* Mg3Cu5 (space group C222), -2% uniaxial strain along [001]: EAM (force field) energy relative to the unstrained cell 1.137 meV/atom, uniaxial stress, positive in tension -1.241 GPa
* Al$_{3}$NSb$_{2}$ (space group P3m1), (0001) plane strained biaxially by -3.6%, remaining dimensions unchanged: r2SCAN+rVV10 (remark: doubtful: it includes the strain energy of another functional's geometry) energy relative to the unstrained cell 10.76 meV/atom
* cuprite (Cu$_{2}$O), under uniaxial strain of +3% in the [111] direction, other dimensions fixed: PBE+D3 energy relative to the unstrained cell 4.093 meV/atom, uniaxial stress, positive in tension 3.191 GPa
* BaCa$_{3}$O$_{4}$ (space group C2/m), (010) in-plane biaxial strain of -2.25%: rigid-ion Morse (force field) energy relative to the unstrained cell 8.324 meV/atom, mean in-plane stress, positive in tension -4.042 GPa
* half-Heusler IrMnSb (space group F-43m), -1.2% uniaxial strain along [001]: MACE-MPA-0 (machine-learned potential) energy relative to the unstrained cell 0.925 meV/atom, uniaxial stress, positive in tension -1.308 GPa
* LaSc$_{2}$S$_{4}$Br (space group P4/mmm), strained +3% in shear between [001] and [100]: MACE-MPA-0 (machine-learned potential) energy relative to the unstrained cell 0.622 meV/atom, shear stress 0.222 GPa
* Al$_{3}$PAs$_{2}$ (space group P3m1), (0001) in-plane biaxial strain of +2.4%: PET-OMAD-S (machine-learned potential) energy relative to the unstrained cell 11.97 meV/atom, mean in-plane stress, positive in tension 3.527 GPa
* Y2Sc2InN5 (space group I4/mmm), -0.8% biaxial strain in the (001) plane: PET-OMAD-S (machine-learned potential) energy relative to the unstrained cell 1.811 meV/atom, mean in-plane stress, positive in tension -2.902 GPa
* CaZn$_{2}$ (space group P6/mmm), (0001) in-plane biaxial strain of +1%: DFT-PBE (remark: doubtful) energy relative to the unstrained cell 0.644 meV/atom
* wurtzite AlN, (0001) in-plane biaxial strain of -0.5%: MACE-MPA-0 (machine-learned potential) energy relative to the unstrained cell 0.720 meV/atom, mean in-plane stress, positive in tension -2.192 GPa
* Ba$_{2}$LaCu$_{3}$O$_{7}$ (space group Pmmm), under uniaxial strain of +2% in the [001] direction: PET-OMAD-S (machine-learned potential) energy relative to the unstrained cell 1.833 meV/atom, uniaxial stress, positive in tension 2.166 GPa
* GeSi2N4 (space group Imma), -1.6% biaxial strain in the (001) plane: MACE-MPA-0 (machine-learned potential) energy relative to the unstrained cell 8.647 meV/atom, mean in-plane stress, positive in tension -9.856 GPa
* CaNi$_{4}$O$_{8}$ (space group R$\bar{3}$m), (0001) in-plane biaxial strain of -2.4%: CHGNet 0.3.0 (machine-learned potential) energy relative to the unstrained cell 6.338 meV/atom, mean in-plane stress, positive in tension -3.083 GPa
* ZrNi$_{4}$Zn (space group F$\bar{4}$3m), under uniaxial strain of +1.6% in the [001] direction, other dimensions fixed: SevenNet-0 (machine-learned potential) energy relative to the unstrained cell 2.400 meV/atom, uniaxial stress, positive in tension 3.641 GPa
* anosovite-type Ta$_{3}$N$_{5}$, (001) plane strained biaxially by +1.6%, remaining dimensions unchanged: DFT-PBE energy relative to the unstrained cell 11.66 meV/atom, mean in-plane stress, positive in tension 8.865 GPa
* TlTaS$_{3}$ (space group Pnma), under uniaxial strain of +2.25% in the [100] direction, other dimensions fixed: DFT-PBEsol energy relative to the unstrained cell 1.074 meV/atom, uniaxial stress, positive in tension 0.834 GPa